First-principles data

## heavily indium-doped β-Ga2O3 (C2/m) with dopants occupying 8.33% of the gallium sites (3.2×10²¹ atoms/cm³), ordered array of neutral impurities, 6 nearest-neighbor O, pure host's r2SCAN lattice, spin-orbit coupling neglected
r²SCAN results
remark: not checked against measurements
impurity scattering potential for electrons (rms matrix element times cell volume) at q = 0.87 Å⁻¹ and 1.74 eV from the conduction band edge: 17 eV Å³

## N-doped 3C-SiC (F-43m, 7.6×10²⁰ cm⁻³, 1.56% of C sites substituted), periodic neutral impurities, r2SCAN lattice of the undoped host, spin-orbit coupling neglected
r²SCAN results
remark: not checked against measurements
impurity scattering potential for electrons (rms matrix element times cell volume) at q = 1.44 Å⁻¹ and 0.00 eV from the conduction band edge: 51 eV Å³

## ZnO (space group P6_3mc) doped with 8.8×10²⁰ cm⁻³ of Ga replacing 2.08% of the Zn atoms, periodic neutral impurities, r2SCAN lattice of the undoped host, spin-orbit coupling neglected
LAK on r2SCAN geometries results
remark: not checked against measurements
impurity scattering potential for electrons (rms matrix element times cell volume) at q = 0.60 Å⁻¹ and 1.05 eV from the conduction band edge: 43 eV Å³

## S-doped InP (F-43m, 6.1×10²⁰ cm⁻³, 3.12% of P sites substituted), periodic impurity array (q = 0), undoped r2SCAN+rVV10 latt. params., w/o SOC
HSE06 on r2SCAN geometries results
remark: not checked against measurements
impurity scattering potential for electrons (rms matrix element times cell volume) at q = 0.93 Å⁻¹ and 0.90 eV from the conduction band edge: 120 eV Å³

## SnO2 (P42/mnm) with H on 2.08% of the O sites (1.1×10²¹ cm⁻³), periodic array of neutral dopants, at the undoped r2SCAN lattice, no spin-orbit coupling
TASK on r2SCAN geometries results
remark: not checked against measurements
impurity scattering potential for electrons (rms matrix element times cell volume) at q = 0.65 Å⁻¹ and 1.50 eV from the conduction band edge: 210 eV Å³

## 4H-SiC (P63mc) with Sn on 1.56% of the C sites (7.6×10²⁰ cm⁻³), periodic array of neutral dopants, site beside 4 Si (hexagonal), at the undoped r2SCAN lattice, site symmetry 3m, no spin-orbit coupling
HSE06 on r2SCAN geometries results
remark: not checked against measurements; another form is close in energy, and other methods may prefer it
impurity scattering potential for electrons (rms matrix element times cell volume) at q = 1.18 Å⁻¹ and 0.00 eV from the conduction band edge: 90 eV Å³

## rhombohedral InGaZnO4 (R3m) with Ti substituting for 11.1% of the Ga (1.4×10²¹ dopants per cm³), crystalline, Ga and Zn in distinct layers, ordered neutral dopants, lattice constants fixed at pristine r2SCAN values, SOC neglected
LAK on r2SCAN geometries results
remark: not checked against measurements
impurity scattering potential for electrons (rms matrix element times cell volume) at q = 0.73 Å⁻¹ and 1.51 eV from the conduction band edge: 100 eV Å³

## GaN (P63mc) with Ge on 2.08% of the Ga sites (9.2×10²⁰ cm⁻³), periodic array of neutral dopants, at the undoped r2SCAN lattice, no spin-orbit coupling
HSE06 on r2SCAN geometries results
remark: not checked against measurements
impurity scattering potential for electrons (rms matrix element times cell volume) at q = 0.61 Å⁻¹ and 1.21 eV from the conduction band edge: 72 eV Å³

## SiGe (F-43m) with Sb on 1.56% of the Si sites (3.7×10²⁰ cm⁻³), ordered alloy, periodic array of neutral dopants, at the undoped r2SCAN lattice, no spin-orbit coupling
LAK on r2SCAN geometries results
remark: not checked against measurements
impurity scattering potential for electrons (rms matrix element times cell volume) at q = 0.57 Å⁻¹ and 0.04 eV from the conduction band edge: 3 eV Å³

## SnO2 (space group P42/mnm) with 3.12% of the Sn atoms replaced by Ge (8.6×10²⁰ cm⁻³), periodic neutral impurities, r2SCAN lattice of the undoped host, spin-orbit coupling neglected
LAK on r2SCAN geometries results
remark: not checked against measurements
impurity scattering potential for electrons (rms matrix element times cell volume) at q = 0.66 Å⁻¹ and 1.28 eV from the conduction band edge: 22 eV Å³

## InGaZnO4 (R3m) with Al on 4% of the Zn sites (4.9×10²⁰ cm⁻³), crystal with Ga and Zn in separate layers, periodic array of neutral dopants, at the undoped r2SCAN lattice, no spin-orbit coupling
LAK on r2SCAN geometries results
remark: not checked against measurements
impurity scattering potential for electrons (rms matrix element times cell volume) at q = 0.50 Å⁻¹ and 0.80 eV from the conduction band edge: 24 eV Å³

## Ia-3 In2O3 with 9.5×10²⁰ Lu atoms/cm³ occupying 3.12% of the In positions, r2SCAN cell dimensions of the dopant-free crystal, periodic neutral dopants on 6-coordinate sites with O ligands, local point group 2, spin-orbit effects excluded
TASK on r2SCAN geometries results
remark: not checked against measurements; another form is close in energy, and other methods may prefer it
impurity scattering potential for electrons (rms matrix element times cell volume) at q = 0.62 Å⁻¹ and 1.21 eV from the conduction band edge: 54 eV Å³

## 3C-SiC (space group F-43m) doped with 1.8×10²¹ cm⁻³ Ge occupying 3.7% of the C sites, periodic neutral impurities, r2SCAN lattice of the undoped host, spin-orbit coupling neglected
r²SCAN results
remark: not checked against measurements
impurity scattering potential for electrons (rms matrix element times cell volume) at q = 0.96 Å⁻¹ and 0.89 eV from the conduction band edge: 57 eV Å³

## 4H polytype of SiC (P6₃mc) with arsenic substituted for 2.78% of its carbon atoms (1.3×10²¹ dopants per cm³), ordered array of neutral impurities on hexagonal (h) sites, 4 nearest-neighbor Si, pure host's r2SCAN lattice, local symmetry 3m, spin-orbit coupling neglected
TASK on r2SCAN geometries results
remark: not checked against measurements; another form is close in energy, and other methods may prefer it
impurity scattering potential for electrons (rms matrix element times cell volume) at q = 0.79 Å⁻¹ and 0.40 eV from the conduction band edge: 82 eV Å³

## InGaZnO4:Al (R3m) at a doping concentration of 4.9×10²⁰ cm⁻³ (4% of In replaced), crystalline, Ga and Zn in distinct layers, ordered neutral dopants, lattice constants fixed at pristine r2SCAN values, SOC neglected
r²SCAN results
remark: not checked against measurements
impurity scattering potential for electrons (rms matrix element times cell volume) at q = 0.50 Å⁻¹ and 0.80 eV from the conduction band edge: 32 eV Å³

## ZnO (P63mc) with Al on 2.78% of the Zn sites (1.2×10²¹ cm⁻³), periodic array of neutral dopants, at the undoped r2SCAN lattice, no spin-orbit coupling
TASK on r2SCAN geometries results
remark: not checked against measurements
impurity scattering potential for electrons (rms matrix element times cell volume) at q = 0.60 Å⁻¹ and 1.05 eV from the conduction band edge: 12 eV Å³

## Sn-doped SiGe (F-43m, 2.2×10²⁰ cm⁻³, 0.926% of Ge sites substituted), atomically ordered alloy, neutral dopants on a regular lattice, r2SCAN cell of the dopant-free crystal, SOC off
TASK on r2SCAN geometries results
remark: not checked against measurements
impurity scattering potential for electrons (rms matrix element times cell volume) at q = 0.38 Å⁻¹ and 0.00 eV from the conduction band edge: 22 eV Å³

## monoclinic Ga2O3 (β phase, C2/m) with a substitutional F density of 9.5×10²⁰/cm³ (1.67% of the O lattice sites), charge-neutral periodic doping, site bonded to 3 gallium atoms (1 tetrahedral), cell fixed to the undoped r2SCAN lattice, dopant site symmetry m, no spin-orbit interaction
LAK on r2SCAN geometries results
remark: not checked against measurements; another form is close in energy, and other methods may prefer it
impurity scattering potential for electrons (rms matrix element times cell volume) at q = 0.67 Å⁻¹ and 1.19 eV from the conduction band edge: 59 eV Å³

## ZnO (P63mc) at a doping level of 1.2×10²¹ cm⁻³ (2.78% substitution of Zn by Nb), periodic array of neutral dopants, at the undoped r2SCAN lattice, site symmetry m, no spin-orbit coupling
LAK on r2SCAN geometries results
remark: not checked against measurements; another form is close in energy, and other methods may prefer it
impurity scattering potential for electrons (rms matrix element times cell volume) at q = 0.60 Å⁻¹ and 1.05 eV from the conduction band edge: 23 eV Å³

## SnO2 (space group P42/mnm) with 1.56% of the O atoms replaced by H (8.6×10²⁰ cm⁻³), periodic neutral impurities, r2SCAN lattice of the undoped host, spin-orbit coupling neglected
LAK on r2SCAN geometries results
remark: not checked against measurements
impurity scattering potential for electrons (rms matrix element times cell volume) at q = 0.66 Å⁻¹ and 1.28 eV from the conduction band edge: 190 eV Å³

## Fd-3m Ge with [Sb_Ge] = 1.4×10²¹ cm⁻³ (3.12% of lattice sites), neutral dopants in a periodic supercell, undoped r2SCAN lattice parameters, without SOC, CBM taken at L
HSE06 on r2SCAN geometries results
remark: not checked against measurements
impurity scattering potential for electrons (rms matrix element times cell volume) at q = 1.11 Å⁻¹ and 0.03 eV from the conduction band edge: 12 eV Å³

## monoclinic Ga2O3 (β phase, C2/m) with a substitutional In density of 9.5×10²⁰/cm³ (2.5% of the Ga lattice sites), ordered array of neutral impurities, 6 nearest-neighbor O, pure host's r2SCAN lattice, spin-orbit coupling neglected
LAK on r2SCAN geometries results
remark: not checked against measurements
impurity scattering potential for electrons (rms matrix element times cell volume) at q = 0.67 Å⁻¹ and 1.19 eV from the conduction band edge: 12 eV Å³

## heavily titanium-doped β-Ga2O3 (C2/m) with dopants occupying 4.17% of the gallium sites (1.6×10²¹ atoms/cm³), dopants: neutral and periodic, site neighbors: 6 O, lattice: undoped r2SCAN, site symmetry: m, SOC: off
TASK on r2SCAN geometries results
remark: not checked against measurements
impurity scattering potential for electrons (rms matrix element times cell volume) at q = 0.67 Å⁻¹ and 1.21 eV from the conduction band edge: 64 eV Å³

## GaAs (F-43m) with Sn on 3.12% of the Ga sites (6.9×10²⁰ cm⁻³), periodic array of neutral dopants, at the undoped r2SCAN lattice, no spin-orbit coupling
HSE06 on r2SCAN geometries results
remark: not checked against measurements
impurity scattering potential for electrons (rms matrix element times cell volume) at q = 0.96 Å⁻¹ and 0.42 eV from the conduction band edge: 54 eV Å³

## InP (F-43m) with Bi on 1.56% of the P sites (3.1×10²⁰ cm⁻³), periodic array of neutral dopants, at the undoped r2SCAN+rVV10 lattice, no spin-orbit coupling
r²SCAN results
remark: not checked against measurements
impurity scattering potential for electrons (rms matrix element times cell volume) at q = 0.93 Å⁻¹ and 0.88 eV from the conduction band edge: 44 eV Å³

## ZnO (space group P6_3mc) doped with 8.8×10²⁰ cm⁻³ of Ti replacing 2.08% of the Zn atoms, periodic neutral impurities, r2SCAN lattice of the undoped host, spin-orbit coupling neglected
LAK on r2SCAN geometries results
remark: not checked against measurements
impurity scattering potential for electrons (rms matrix element times cell volume) at q = 0.60 Å⁻¹ and 1.05 eV from the conduction band edge: 19 eV Å³

## C-doped SiGe (F-43m, 2.2×10²⁰ cm⁻³, 0.926% of Si sites substituted), atomically ordered alloy, neutral dopants on a regular lattice, r2SCAN cell of the dopant-free crystal, SOC off
TASK on r2SCAN geometries results
remark: not checked against measurements
impurity scattering potential for electrons (rms matrix element times cell volume) at q = 0.38 Å⁻¹ and 0.00 eV from the conduction band edge: 3 eV Å³

## ZnO (space group P6_3mc) doped with 5.9×10²⁰ cm⁻³ of Si replacing 1.39% of the Zn atoms, periodic neutral impurities, r2SCAN lattice of the undoped host, spin-orbit coupling neglected
LAK on r2SCAN geometries results
remark: not checked against measurements
impurity scattering potential for electrons (rms matrix element times cell volume) at q = 0.40 Å⁻¹ and 0.54 eV from the conduction band edge: 110 eV Å³

## ZnO (space group P6_3mc) doped with 5.9×10²⁰ cm⁻³ of In replacing 1.39% of the Zn atoms, periodic neutral impurities, r2SCAN lattice of the undoped host, spin-orbit coupling neglected
LAK on r2SCAN geometries results
remark: not checked against measurements
impurity scattering potential for electrons (rms matrix element times cell volume) at q = 0.40 Å⁻¹ and 0.54 eV from the conduction band edge: 150 eV Å³

## heavily scandium-doped β-Ga2O3 (C2/m) with dopants occupying 8.33% of the gallium sites (3.2×10²¹ atoms/cm³), ordered array of neutral impurities, 6 nearest-neighbor O, pure host's r2SCAN lattice, spin-orbit coupling neglected
TASK on r2SCAN geometries results
remark: not checked against measurements
impurity scattering potential for electrons (rms matrix element times cell volume) at q = 0.87 Å⁻¹ and 1.74 eV from the conduction band edge: 29 eV Å³

## rhombohedral InGaZnO4 (R3m) with Lu substituting for 25% of the Ga (3.1×10²¹ dopants per cm³), crystalline, Ga and Zn in distinct layers, ordered neutral dopants, lattice constants fixed at pristine r2SCAN values, SOC neglected
LAK on r2SCAN geometries results
remark: not checked against measurements
impurity scattering potential for electrons (rms matrix element times cell volume) at q = 1.12 Å⁻¹ and 2.69 eV from the conduction band edge: 66 eV Å³

## rhombohedral InGaZnO4 (R3m) with Ge substituting for 11.1% of the Zn (1.4×10²¹ dopants per cm³), crystalline, Ga and Zn in distinct layers, ordered neutral dopants, lattice constants fixed at pristine r2SCAN values, SOC neglected
LAK on r2SCAN geometries results
remark: not checked against measurements
impurity scattering potential for electrons (rms matrix element times cell volume) at q = 0.73 Å⁻¹ and 1.51 eV from the conduction band edge: 64 eV Å³